Simulation summary

At the HSE06 level, Al-site Zr complexed with N-site C in Al1 N1 (charge +1, spin 1/2, about C3v symmetry, nucleus: N with 4 Al at 1.90 to 1.96 Å, 5.08 Å from the atom with the most spin) shows a ¹⁴N A-tensor eigenvalue of smallest magnitude of 0.37 MHz, a ¹⁴N HFC principal value A$_{ii}$ (second largest in magnitude) of 0.37 MHz, a ¹⁴N hyperfine A-tensor eigenvalue with the largest absolute value of 2.18 MHz and a core polarisation term of the ¹⁴N isotropic HFCC of -0.55 MHz.